DFT (r2SCAN) predicts that an O atom (bonded to 1 Ga and 3 Zn; 2.97 Å from the defect) at an O vacancy holding one H (charge -1; as H on metal; the missing O was bonded to 2 Ga and 1 Zn; nearest metals Ga at 1.8 Å, Ga at 1.9 Å, Zn at 2.4 Å, Zn at 3.1 Å and Zn at 3.3 Å) in InGaZnO4 (amorphous, low density, 5.24 g/cm³) (remark: such values missed their lab check; a learned potential made the glass; metals trap two of the electrons, and in HSE06 such forms are almost never as stable as charge +1) has an oxygen-17 quadrupolar coupling C_Q of 2.17 MHz and an asymmetry parameter of the nuclear quadrupole interaction of 0.36.